reaction Ni(tmeda)Cl* → NiCl* + tmeda* on Al-terminated Ni2Al3(10-11), tmeda: tetramethylethylenediamine by rev-vdW-DF2 (remark: the saddle is mainly another motion than the bond's breaking) → TS Ni···N distance (bond cleavage) 3.12 Å, magnitude of the TS imaginary frequency with the slab atoms held fixed 21 1/cm, Bader charge on the adsorbate in the transition state (net) -2.45 e, ΔE_ZPE‡ for the forward reaction -0.05 eV